{"formula": "NaTl2TiCl6", "sg": "P-1", "xc": "r2SCAN+U+rVV10", "mean Bader basin volume V_Bader of Na [Å³]": 8.5, "mean Bader basin volume V_Bader of Tl [Å³]": 31.2, "mean Bader basin volume V_Bader of Ti [Å³]": 9.4, "mean Bader basin volume V_Bader of Cl [Å³]": 29.4}
{"formula": "Ir2CaGe2", "sg": "I4/mmm, No. 139", "xc": "r²SCAN", "optical dielectric constant (real part, 633 nm)": 3.6, "imaginary permittivity ε″ at 633 nm": 15}
{"formula": "AlAgSc", "sg": "P-6m2, No. 187", "xc": "r²SCAN", "EFG Vzz (Al) [×10²¹ V/m²]": 2.90, "asymmetry parameter of the electric field gradient at Al": 0.00, "modulus of the aluminum nuclear quadrupole coupling e²Qq/h [MHz]": 10.3, "highest nuclear quadrupole resonance frequency of aluminum [MHz]": 3.08}
{"formula": "GaZnBa", "sg": "C2/m, No. 12", "xc": "r²SCAN", "wavelength at the reflectance minimum [nm]": 660, "reflectance at the dip minimum [%]": 44}